Computed values

| compound | space group | case | method | remark | result | experimental value |
|---|---|---|---|---|---|---|
| Mn2AlSi | - | (100) film, about 8 Å thick (on the ordered crystal's own axes), with Zn for the outermost Al | GGA-PBEsol | - | avg. NN distance r_NN 2.486 angstrom; thickness between the outermost atoms 6.046 angstrom; distance from a substituted site to the nearest host atom in the film 2.607 angstrom | - |
| LaTlI | - | Sc substituting for La in a sheet, 1 in 8 | HSE | doubtful | electron affinity 3.64 eV | - |
| tetragonal Sc5Ru4Pt | P4/mmm | (101) surface plane, 6.2 Å film | HSEsol | doubtful | E_vac − E_F 3.44 eV | - |
| tetragonal Zr5Te4 | I4/m | (001) surface plane, 3.8 Å film | r²SCAN | - | avg. NN distance r_NN 2.836 angstrom; film thickness (nucleus to nucleus) 3.188 angstrom; minimum interatomic distance 2.823 angstrom | - |
| cubic MgCd3Te4 | P-43m | - | SCAN | - | electron effective mass 0.11 m0 | - |
| hexagonal Sc4GaAlN2 | P-6m2 | (11-20) surface plane, 4.8 Å film | HSE | - | calculated bandgap 0.00 eV | - |
| VCo7 | Fm-3m | neutral V-on-Co antisite (next to 12 Co), 32-atom cell | r²SCAN | doubtful | DOS within ~0.4 eV of E_F 0.848 states/eV per atom; spin polarization P close to the Fermi level -73.68 %; net μ_spin per cell 32.14 Bohr magnetons; maximum spin magnetic moment on a single atom 2.057 Bohr magnetons | - |
| rhombohedral Y2TeS | R3m | P_Te defect, 1 in 13 | GGA-PBEsol | - | substitution energy E_sub 0.14 eV | - |
| orthorhombic Ag7Zn2Ga2 | Imm2 | - | BLYP | doubtful: it includes the strain energy of another functional's geometry | formation energy 0.08 eV atom⁻¹ | - |
| trigonal Fe3Co2Pt | P-3m1 | (10-10) surface plane, 10.5 Å film | r²SCAN | - | net magnetic moment μ 2.28 μ_B/atom | - |
| CuPSe | Pnma | Ni substituting for Cu, 1 in 8 | r²SCAN-L | - | DOS within ~0.4 eV of E_F 0.284 states/eV per atom | - |
| triclinic In3Al3P2Sb4 | P1 | V_P^0 defect (next to 2 Al and 2 In), 24-atom cell, from the pure elements | DFT-LDA | doubtful: it includes the strain energy of another functional's geometry | ΔE_f 2.42 eV | - |
| tetragonal TiV2Co9 | P4/mmm | Mo_V defect, 1 in 8 | mBEEF | doubtful: it includes the strain energy of another functional's geometry | substitution energy E_sub 0.72 eV | - |
| tetragonal BaCu2O2 | I41/amd | Ni_Cu defect, 1 in 12 | GGA-PBEsol | doubtful: it relaxed to a cell whose proportions differ from the given one's by over 8% | net μ_spin per cell 1 Bohr magnetons; maximum spin magnetic moment on a single atom 0.705 Bohr magnetons | - |
| trigonal Fe5Co | P-3m1 | Zn_Fe defect (site 2 of 5), 10% Zn | HSE | doubtful: the cells may be in different spin or electronic states, so their differences needn't come from the stated change | DOS within ~0.4 eV of E_F 0.506 states/eV per atom | - |
| YCo2BGe | I4mm | (100) surface, 7.4 Å film | r²SCAN | - | DOS within ~0.2 eV of E_F 0.450 states/eV per atom | - |
| monoclinic Li3AsSSe3 | Cm | - | EV93 | doubtful | electron effective mass 1.10 m0 | - |
| trigonal Mo3MnAl2C2 | P3m1 | - | GGA-PBEsol | without LO-TO splitting | highest-frequency Γ mode without LO–TO splitting 683 1/cm | - |
| SrCaAg | C2/m | (110) surface, 16.1 Å film | r²SCAN | - | calculated bandgap 0.00 eV | - |
| Pd8Cu | I4/mmm | (110) surface, 5.8 Å film | DFT-LDA | - | calculated bandgap 0.00 eV | - |
| tetragonal ScHf2Zn3 | P4/mmm | - | HSE | - | mean atomic volume 18.2 Å3/atom | - |
| triclinic Li4MoO5 | P-1 | H_O defect (site 2 of 5), 1 in 20 | HSE | - | calculated energy gap between occupied and unoccupied states 2.093 eV; net μ_spin per cell 1 Bohr magnetons | - |
| La5PdCu2 | Fmmm | neutral La-on-Cu antisite, 32-atom cell | r²SCAN | - | displacement d_max of the most displaced host atom 0.357 angstrom | - |
| cubic tin disulfide | Fd-3m | - | DFT-LDA | - | calculated bandgap 1.02 eV | SnS2 (berndtite, P-3m1): band gap 2.1 eV |
| InGaAl3P5 | R3m | (11-20) surface, 5.9 Å film | GGA-PBEsol | - | electron affinity 5.09 eV | - |
| rhombohedral SnGe5Si8 | R3m | Ge_i^0 defect, 42-atom cell | GGA-PBEsol | - | DOS within ~0.4 eV of E_F 0.148 states/eV per atom | - |
| hexagonal Hf2GaC | P63/mmc | Zn_Ga defect, 1 in 8 | r²SCAN+SOC | - | DOS within ~0.4 eV of E_F 0.329 states/eV per atom | - |
| monoclinic W6Ag | C2/m | - | EAM (force field) | - | K_0 247 GPa | - |
| monoclinic Hg2ZnTe3 | Cc | (010) surface plane, 20.3 Å film | HSE | - | surface energy σ 0.19 J m-2 | - |
| W2RuB2 | P4/mbm | neutral Ru-on-W antisite, 30-atom cell, from the pure elements | GGA-PBEsol | - | ΔE_f 0.17 eV | - |
| tetragonal HfRhNiZn | I-4m2 | (100) surface plane, 10.1 Å film | r²SCAN | - | surface energy σ 2.11 J m-2 | - |
| cubic TaW2Mo | F-43m | - | PBEsol+DMFT | - | highest long-lived on-site d-electron moment in the paramagnetic (PM) phase 0.066 Bohr magnetons; largest instantaneous d-electron local moment 1.720 Bohr magnetons | - |